First-principles data

According to CHGNet 0.3.0 (machine-learned potential), Sn2Cu5S7 [C2] (+2.4% biaxial strain in the (100) plane) has an energy relative to the unstrained cell of 2.508 meV/atom and a mean in-plane stress, positive in tension of 0.877 GPa. At the MACE-MPA-0 (machine-learned potential) level, K4Ta3NbO12 [Im-3m] (-1% biaxial strain in the (111) plane) shows an energy relative to the unstrained cell of 2.645 meV/atom and a mean in-plane stress, positive in tension of -3.248 GPa. According to DFT (LDA), TiCo4Pt [F-43m] (-0.5% biaxial strain in the (111) plane) has an energy relative to the unstrained cell of 0.641 meV/atom and a mean in-plane stress, positive in tension of -2.022 GPa. According to MACE-MPA-0 (machine-learned potential), Cu4Al [R-3m] (+1.8% shear strain between [0001] and [11-20]) has an energy relative to the unstrained cell of 0.565 meV/atom and a shear stress of 0.796 GPa. According to PET-OMat-S (machine-learned potential), a 2D form of BiSbTe3 (+2% uniaxial strain along a shortest lattice vector) has an energy relative to the unstrained cell of 1.849 meV/atom and a uniaxial stress, positive in tension of 0.870 N/m. At the MACE-MPA-0 (machine-learned potential) level, La2Mo4O15 [P2_1/c] (+0.5% biaxial strain in the (001) plane) shows an energy relative to the unstrained cell of 0.162 meV/atom and a mean in-plane stress, positive in tension of 0.347 GPa. According to MACE-MPA-0 (machine-learned potential), La6Sn3O2 [I4/mmm] (+0.8% biaxial strain in the (001) plane) has an energy relative to the unstrained cell of 1.131 meV/atom and a mean in-plane stress, positive in tension of 0.765 GPa. At the r²SCAN+rVV10 level, Sc6SeTe8 [P3m1] (+2% biaxial strain in the (0001) plane) shows an energy relative to the unstrained cell of 6.403 meV/atom and a mean in-plane stress, positive in tension of 1.753 GPa. According to PET-OMat-S (machine-learned potential), SnTe2 [Pa-3] (+3% biaxial strain in the (111) plane) has an energy relative to the unstrained cell of 5.833 meV/atom and a mean in-plane stress, positive in tension of 0.851 GPa. According to PET-OMat-S (machine-learned potential), MnIn2SnO6 [R3] (+1.5% biaxial strain in the (10-10) plane) has an energy relative to the unstrained cell of 3.659 meV/atom and a mean in-plane stress, positive in tension of 3.022 GPa. At the r²SCAN+D3(BJ) level, NbS3-I [P-1] (+1.6% biaxial strain in the (001) plane) shows an energy relative to the unstrained cell of 4.811 meV/atom and a mean in-plane stress, positive in tension of 2.631 GPa. At the rVV10 level, Fe2CrCSn [P4/mmm] (+2% biaxial strain in the (001) plane, other dimensions held) shows an energy relative to the unstrained cell of 12.19 meV/atom and a mean in-plane stress, positive in tension of 7.920 GPa.